DFT results

Compound	Space group	Method	Remark	Mixing enthalpy (reference states: Li and Ag, both in space group Fm3̄m) [meV atom⁻¹]
LiAg	No. 123	DFT (PBEsol)	doubtful: the cell and its end members may not have kept one structure	-183.5